Calculated properties

## NbPd9Bi2 (space group P4/mmm)
r2SCAN results
R(450 nm): 57 %
R(550 nm): 63 %
R(633 nm): 64 %
R(650 nm): 64 %

## Y2Pd3 (space group Immm)
r2SCAN results
R(450 nm): 43 %
R(550 nm): 44 %
R(633 nm): 46 %
R(650 nm): 48 %

## Sr3HgIn (space group Cmcm)
r2SCAN results
R(450 nm): 56 %
R(550 nm): 58 %
R(633 nm): 66 %
R(650 nm): 66 %

## Ca2RhAu (space group P4/mmm)
r2SCAN results
R(450 nm): 54 %
R(550 nm): 62 %
R(633 nm): 66 %
R(650 nm): 67 %

## TiAuZn4 (space group P6/mmm)
r2SCAN results
R(450 nm): 40 %
R(550 nm): 46 %
R(633 nm): 49 %
R(650 nm): 50 %

## SrNi2Al (space group P63/mmc)
r2SCAN results
R(450 nm): 50 %
R(550 nm): 50 %
R(633 nm): 50 %
R(650 nm): 52 %

## LiSr2InGe2 (space group Pnma)
r2SCAN results
R(450 nm): 56 %
R(550 nm): 52 %
R(633 nm): 52 %
R(650 nm): 52 %

## MnCoRhZn (space group F-43m)
r2SCAN results
R(450 nm): 54 %
R(550 nm): 56 %
R(633 nm): 58 %
R(650 nm): 58 %

## Ba2MgIn3 (space group Cm)
r2SCAN results
R(450 nm): 56 %
R(550 nm): 56 %
R(633 nm): 56 %
R(650 nm): 56 %

## Ti3AsN (space group Cmcm)
r2SCAN results
R(450 nm): 48 %
R(550 nm): 54 %
R(633 nm): 56 %
R(650 nm): 56 %

## AcScZn2Al2 (space group P-3m1)
r2SCAN results
R(450 nm): 52 %
R(550 nm): 51 %
R(633 nm): 51 %
R(650 nm): 51 %

## Pd6Au5Bi (space group Immm)
r2SCAN results
R(450 nm): 54 %
R(550 nm): 60 %
R(633 nm): 64 %
R(650 nm): 64 %

## La2MgIr4Ge3 (space group P-4m2)
r2SCAN results
R(450 nm): 48 %
R(550 nm): 50 %
R(633 nm): 46 %
R(650 nm): 47 %

## Gd3Cu4Sn4 (space group Immm)
r2SCAN results
R(450 nm): 50 %
R(550 nm): 48 %
R(633 nm): 49 %
R(650 nm): 49 %

## SrAcPt2 (space group Amm2)
r2SCAN results
R(450 nm): 48 %
R(550 nm): 45 %
R(633 nm): 44 %
R(650 nm): 44 %

## La3SnO (space group C2/m)
r²SCAN+rVV10 results
R(450 nm): 42 %
R(550 nm): 43 %
R(633 nm): 46 %
R(650 nm): 46 %

## Pd3Pt5 (space group P4/mmm)
r2SCAN results
R(450 nm): 70 %
R(550 nm): 76 %
R(633 nm): 78 %
R(650 nm): 79 %

## HfPd7P2 (space group I4/mmm)
r2SCAN results
R(450 nm): 55 %
R(550 nm): 54 %
R(633 nm): 55 %
R(650 nm): 55 %

## La2RhIr3Ga4 (space group P-4m2)
r2SCAN results
R(450 nm): 54 %
R(550 nm): 55 %
R(633 nm): 52 %
R(650 nm): 53 %

## Mg2IrAu (space group P4/mmm)
r2SCAN results
R(450 nm): 53 %
R(550 nm): 65 %
R(633 nm): 73 %
R(650 nm): 73 %

## La3Ag2In9 (space group Immm)
r2SCAN results
R(450 nm): 58 %
R(550 nm): 58 %
R(633 nm): 59 %
R(650 nm): 59 %

## Mg6In2Ga (space group P-62m)
r2SCAN results
R(450 nm): 81 %
R(550 nm): 79 %
R(633 nm): 77 %
R(650 nm): 77 %

## NaCd6F12 (space group R-3)
r2SCAN results
R(450 nm): 1 %
R(550 nm): 0.0 %
R(633 nm): 3 %
R(650 nm): 4 %

## LaPtIn5 (space group P4/mmm)
r2SCAN results
R(450 nm): 59 %
R(550 nm): 63 %
R(633 nm): 66 %
R(650 nm): 66 %